First-principles data

[RPBE ΔSCF on r²SCAN+rVV10 geometries] bare Rh(111), surface Rh atom (bonded to H and 9 Rh; level with the adsorbate-free surface's top heavy atom; one of 4 alike) beside reacted SiH3 (split into SiH (on Rh) and 2 × H (on Rh)), coverage 1.01 per nm² (remark: its lab check passed, but had no case like this; other products may be lower): Rh 3d5/2 core-level binding energy (CLBE, Fermi-level reference, aligned to one measured peak) = 306.81 eV, Rh 3d5/2 binding energy shift relative to the substrate peak = -0.41 eV